First-principles data

r2SCAN on HSE06 geometries run on monoclinic hafnia (P21/c), Si–Cu defect pair (Si_Hf–Cu_i), charge +2, spin 1/2, about C1 symmetry, nucleus: O with 1 Si at 1.80 Å, 1 Cu at 1.96 Å and 2 Hf at 2.26 to 2.31 Å, 1.96 Å from the atom with the most spin finished: quadrupole coupling eQVzz/h of ¹⁷O = 5.02 MHz, net spin on the atom (in its Voronoi cell) = 0.098 electrons